First-principles data

p(2×2) asymmetric-dimer reconstruction of clean Si(100), surface Si atom (bonded to 3 Si, and to Hf of the adsorbate; 0.2 Å below the adsorbate-free surface's top heavy atom; one of 2 alike) beside intact adsorbed HfI4, coverage 0.85 × 10¹⁴ cm⁻² by PBEsol ΔSCF on r²SCAN+rVV10 geometries (remark: its lab check passed, but had no case like this) → E_B(Si 2p3/2) (adsorbate-free surface E_vac = 0, calibrated to one experimental line) 103.68 eV, Si 2p3/2 BE shift from the substrate signal -0.66 eV